Calculated properties

cesium potassium sodium sulfide (CsKNa2S2) (space group P4mm); r²SCAN; calculated band-gap energy: 2.91 eV